Calculated properties

ωB97M(2)//PBE0-D3(BJ) gives the gas-phase reaction MoCl4(NH2) → MoCl4 + NH2 (remark: not checked against measurements) a bond dissociation energy at 298 K (as an enthalpy) of 226.0 kJ/mol. PBE0-D3(BJ)/SMD//B3LYP-D4 gives the aqueous reaction Si(CH3)3(OSi(OH)3) + H3PO4 → Si(CH3)3(OP(O)(OH)2) + Si(OH)4 (undissociated solutes at 1 mol L⁻¹ in pure water, no explicit solvent molecules) (remark: checked against only a few measurements) a G(products) − G(reactants) at 25 °C of -4.5 kJ/mol. r²SCAN ΔSCF gives a Ga atom (neighbours O at 1.83, 1.83, 1.85 and 1.91 Å; nearest metal In at 3.00 Å; 2.47 Å from the defect) at interstitial H (charge +1; as a hydroxyl; nearest metals Ga at 2.3 Å, Zn at 2.5 Å, Ga at 2.5 Å, Ga at 2.5 Å and Zn at 2.8 Å) in a-In–Ga–Zn–O with cation ratio In:Ga:Zn = 1:4:1 (remark: not checked against measurements; a learned potential made the glass; without the cell's charged background, about 0.2 eV higher per unit of positive charge) a Ga 2p XPS binding energy shift vs. the mean over Ga atoms in the defect-free film of 0.05 eV. r²SCAN+rVV10 predicts that dicarbonyl(methylcyclopentadienyl)(nitrosyl)molybdenum adsorbed on β-Si3N4(0001) with 6.0 OH/nm² and 6.0 NH/nm² (slab cell with a surface area of 1.50 nm²) (remark: the slab has a lower form) has a shortest adsorbate–surface O–H distance (O of the adsorbate, H of the surface) of 2.12 Å and a Q_Bader(adsorbate) of 0.01 e. r²SCAN+rVV10 gives Mo adatom on freestanding pristine h-BN monolayer, biaxially stretched by 4% (at its adsorption site) a Bader effective charge of Mo, positive for electron loss of 0.07 e, a Hirshfeld-partitioned spin magnetization on Mo of 5.66 μB, a net magnetic moment (spin) of 6 μB, a shortest Mo–N distance d_min of 2.89 Å and a shortest Mo–B distance d_min of 3.19 Å. ωB97M-V/SMD//B3LYP-D4 predicts that the fourth transition state in the aqueous cleavage of the Si-O bond of SiF3-OB(OH)3⁻ (a cluster model of borosilicate glass) by water (helped by H3PO4) (3 further explicit waters, etchant at 1 mol/L, associative path; at this point: Si-O forms) has a Si-O Wiberg bond order (bond to the leaving group) of 0.47, an IAO atomic charge at the Si centre of 2.01 e, an IAO-derived partial atomic charge on the O being displaced of -0.74 e and a Wiberg bond order (WBO) of the forming silicon–oxygen bond of 0.06. r²SCAN molecular dynamics gives the recoil ejection of NH2 from the surface of Si(100)-(2×1), with one NH2 and one H on each dimer, and every NH2 on the same side of the row (center-of-mass impulse on NH2 along the outward normal, with its N atom 0.61 Å below the highest atom and 1 N-Si bond to the substrate, cell area 1.18 nm², T = 0 K) (remark: this method missed its lab check on differences between elements' cohesive energies; the threshold for a recoil of one of its atoms alone could be quite different) an energy threshold for recoil-induced ejection (E_thr) of 4.67 eV and a ratio of threshold recoil energy to frozen-atom removal energy of 1.21. DFT-PBEsol gives a single Sb adatom on monolayer MoS2 (remark: not checked against measurements) an Eb of the adatom relative to the free atom (negative = bound) of -0.471 eV.